Calculated properties

Within HSE06 ΔSCF, a Hf atom (bonded to 4 O at 1.92 to 2.27 Å and 1 Si at 2.81 Å; 2.0 Å from the defect's centre; 1.6 Å into the amorphous HfSiO4 from the interface) at an O vacancy (charge 0; 2.8 Å into the amorphous HfSiO4 from the interface) in a stack of HfSiO4/Si(001) (remark: atoms' shifts narrowly missed their lab check; one small model of the interface; includes a wider rearrangement of the stack; atoms move off their sites; the frozen core made Hf's shifts 21% too large in test molecules) is found to have a Hf 4f binding energy shift relative to the average inside the defect-free amorphous HfSiO4 of -1.05 eV.